First-principles data

We ran PBEsol+D3 on a nanosheet of Al2SSe (R3m) (N = 2 layers) and found that its theoretical bandgap is 1.54 eV.

When Ca4OSe3 (Pm-3m) is calculated with DFT (PBEsol), the ⟨ε∞⟩ is 5.602, the directionally averaged long-wavelength refractive index is 2.367 and the optical birefringence (extraordinary minus ordinary) is 0.000.

We ran rSCAN on Cu substituting for Hg (site 2 of 2) in Li3Mg3Hg2 (P-6m2) (1 in 6) (remark: doubtful) and found that its average DOS within approximately ±0.4 eV of the Fermi level is 0.322 states/eV per atom.

We ran MACE-MPA-0 (machine-learned potential) on the (010) P4Sr3 surface (Fdd2) (slab thickness = 8.6 Å) and found that its surface energy per unit area is 0.60 J/m^2.

We ran r2SCAN+rVV10 on Ca3SSe2 (P-6m2) (remark: doubtful: it includes the strain energy of another functional's geometry) and found that its E_f is -2.29 eV/atom.

We ran DFT (PBE) on the (100) As2CuNiSr surface (I-4m2) (slab thickness = 6.2 Å) and found that its work function is 3.77 eV.

When a neutral Fe vacancy in FeAs2 (Pnnm) (24-atom cell, As-rich) is calculated with DFT (PBEsol), the formation enthalpy is 1.32 eV.

We ran DFT (PBE) on the (11-20) surface of GaAlP2 (P3m1) (7.8 Å film) and found that its surface energy per unit area is 0.72 J/m^2.

We ran r2SCAN0 on the P_S defect (next to 3 Cd and 1 Mg) in CdMgS2 (P3m1) (site fraction 1/18) and found that its theoretical width of the largest electronic gap close to EF is 1.815 eV, its theoretical energy separation between the highest filled and lowest empty states is 1.713 eV, its total spin magnetic moment of the cell is 1 Bohr magnetons and its highest spin moment of any atom is 0.284 Bohr magnetons.

We ran PET-OMat-S+D3(BJ) (machine-learned potential) on MoS4W (Cm) and found that its E_f is -0.98 eV/atom.

When a sheet of Sc2Ge2S5 is calculated with HSE06 hybrid DFT, the E_vac − E_CBM is 4.83 eV.

When a neutral Sr interstitial in α-NaFeO2-type SrHfN2 (R-3m) (28-atom cell, from the pure elements) is calculated with PW91 (remark: doubtful: it includes the strain energy of another functional's geometry), the formation enthalpy is 9.05 eV.

When Mg3SSe2 (Cmc2_1) is calculated with DFT-LDA, the volume is 24.7 Å³/atom.

When a (100)-oriented slab of GaSn (roughly 11 Å in thickness, outermost Sn sites occupied by Pb) is calculated with PW91, the average DOS within approximately ±0.2 eV of the Fermi level is 0.556 states/eV per atom.

We ran PET-OMat-S (machine-learned potential) on BrHg2P (R3m) and found that its E_f is -0.14 eV/atom.

We ran DFT-LDA on the (010) Ge2STe surface (Cm) (slab thickness = 6.0 Å) and found that its theoretical bandgap is 0.78 eV.

We ran revPBE on the V_W[0] defect (next to 5 S and 1 Te) in a sheet of S5TeW3 (calculated in a cell of 27 atoms) (remark: doubtful) and found that its ionisation energy is 4.77 eV.

We ran DFT (PBE) on the (110) CdNa2Pb surface (F-43m) (slab thickness = 5.3 Å) and found that its average nearest-neighbor distance is 3.108 Å, its z_max − z_min of the slab's atomic positions is 3.329 Å and its minimum distance between any two atoms is 2.999 Å.

We ran DFT (PBE) on the (010) titanium dioxide surface (Pnma) (slab thickness = 7.5 Å) and found that its surface energy per unit area is 0.35 J/m^2. When TiO2 (rutile, P42/mnm) is measured, the mean surface energy is 2.2 J/m² (calorimetry).

We ran PW91 on Sc substituting for Ca in CaMg2 (P63/mmc) (1 in 12) (remark: doubtful: it includes the strain energy of another functional's geometry) and found that its ΔE_sub is 0.67 eV.

When rock-salt PbSe (Fm-3m) is calculated with HSE03, the theoretical direct gap Eg,dir is 0.561 eV. Measurements on it find a smallest direct gap of 0.29 eV (rocksalt, 300 K, direct).

When the (010) Mg2Te5Zn3 surface (R3m) (slab thickness = 8.7 Å) is calculated with PBE+D3, the surface energy per unit area is 0.41 J/m^2.

We ran SevenNet-l3i5 (machine-learned potential) on the V_Si[0] defect in BeSiZr (P6_3/mmc) (24-atom simulation cell, with respect to the elemental phases) and found that its formation enthalpy is 2.56 eV.

When the (110) rock-salt barium sulfide surface (slab thickness = 13.7 Å) is calculated with PBE+D3(BJ), the ionisation energy is 3.85 eV. As measured, BaS (cubic, Fm-3m) has an ionisation energy of 4.9 eV (298 K, photoelectric threshold).